| formula | case | method | remark | computed mean energy of the majority-spin Mn d level in the gap (above the valence band edge) [eV] | computed bottom of the majority-spin Mn d level in the gap (above the valence band edge) [eV] | computed top of the majority-spin Mn d level in the gap (above the valence band edge) [eV] | filling of the majority-spin Mn d level in the gap [%] | share on Mn of the majority-spin Mn d level in the gap [%] |
|---|---|---|---|---|---|---|---|---|
| 4H-SiC (P63mc) doped with manganese to 3.0×10²¹ cm⁻³ (6.25% of the carbon sites) | neutral charge state, periodic dopant images, hexagonal site coordinated by 4 Si, cell held at the pristine r2SCAN lattice, point symmetry m (Cs), SOC neglected | LAK on r²SCAN geometries | not checked against measurements; another form is close in energy, and other methods may prefer it | 0.69 | -0.30 | 1.37 | 100 | 71 |